compound & symmetry & method & density [g/cm³] & energy above competing phases [meV/atom] & cohesive energy [eV/atom] \\
\hline
hexagonal La$_{3}$ZnAlSeS$_{6}$ & #173 & r2SCAN+rVV10 & 4.59 & 23 & 5.26 \\